Calculated properties

At the DFT-HSE06 level, tetragonal Mn2Co4In3Ga3 (I4/mmm) (remark: doubtful) shows a volume of 16.2 Å³/atom.